DFT results

Compound & Symmetry & Theory & Result \\
\hline
silver tetraiodomercurate(II) & I-4 & r2SCAN+D4 & average electron effective mass 0.29 m₀ \\
ThAuSi & I41md & r²SCAN & theoretical density 11.36 g/cm3; E$_{hull}$ (compound itself excluded from the hull) -27 meV atom⁻¹; atomization energy per atom 5.53 eV atom⁻¹; Fermi-level density of states 0.70 per eV per atom \\
uranyl sulphate & I-43d & r²SCAN & high-frequency relative permittivity 2.94; lowest optic-mode frequency ω$_{opt}$,min 28 cm⁻¹; top of the phonon spectrum at Γ with the LO–TO correction applied 1157 cm⁻¹; spectral width with ε′ < 0 between 770 and 1250 cm⁻¹ 107 cm⁻¹ \\
praseodymium orthogallate & Pnma & r²SCAN & V/N 11.7 Å³ per atom \\